Simulation summary

With HSE06, of the electrons alone, at long wavelengths, we obtain for monoclinic LiSc(CN2)2 in C2/m a birefringence δ of 0.703 and a refr. index of 1.958.

Calculations on tetragonal RbNa2 in P4/nmm with DFT-r2SCAN yield an electrical resistivity due to phonon scattering at 300 K along the least resistive direction of 16.73 μΩ·cm, a resistivity anisotropy ρ_max/ρ_min of 1.74, an electrical resistivity due to phonon scattering at 77 K, calculated with Ziman's formula and the r2SCAN functional of 4.49 μΩ·cm, a temperature coefficient of the phonon-limited resistivity at 300 K in r2SCAN of 0.339 % per K, a τ_Drude (300 K, r2SCAN) of 18.0 fs and an intraband plasma energy at the r2SCAN level of 3.73 eV.

Calculations on orthorhombic LiMg2TcN4 in Pmn2_1 with r²SCAN with independent particles and HSE06's gap, at long wavelengths yield an independent-particle birefringence Δn in the long-wavelength limit of 0.007 and a n(0) (IPA) of 2.41.

Calculations on cubic NbTcTe in F-43m with DFT-r2SCAN yield a crystallographic density Dx of 8.86 g cm⁻³, an energy above the lowest-energy combination of other phases of 174 meV/atom and a cohesive energy of the solid of 5.24 eV atom⁻¹.

Calculations on zinc-blende beryllium selenide in F-43m with PBEsol, fully quasi-harmonic yield a mean linear thermal expansion coefficient at 300 K (full QHA, PBEsol) of 7.4 ppm/°C.

Calculations on cubic Li8NS in Pm-3m with DFT-r2SCAN (remark: the magnetic order is undecided) yield a largest atomic magnetic moment of 0.18 Bohr magnetons, a Js of 0.15 T and an absolute DOS spin polarization at EF of 3 %.

With PBE0, we obtain for orthorhombic CsRb2(BH4)3 in Imm2 a crystallographic density Dx of 1.85 g cm⁻³.

Calculations on tetragonal TlPb4CuTe5 in I-4 with DFT-HSE06 yield a computed smallest valence-to-conduction band separation at the same k-point of 1.14 eV.

Calculations on rhombohedral ordered TlI0.5Cl0.5 in R-3m with r²SCAN+rVV10 yield a magnetic moment per atom of 0.00 Bohr magnetons per atom.

Calculations on InGa2Se3 in Cmcm with r²SCAN+rVV10 with independent particles and HSE06's gap yield a high-frequency dielectric constant ε∞ in the independent-particle approximation of 7.31, a variation of the optical absorption onset with polarisation of 1.19 eV, a maximum theoretical power conversion efficiency (PCE) of a solar absorber layer 500 nm thick of 23.5 % and an α at λ = 589 nm of 1.61 per μm.

Calculations on orthorhombic LiBeSb in Pnma with r²SCAN+rVV10 yield a computed band gap of 0.71 eV.

Calculations on orthorhombic BaPtS2 in Cmcm with r²SCAN+rVV10 yield a magnetic moment per atom of 0.00 Bohr magnetons per atom.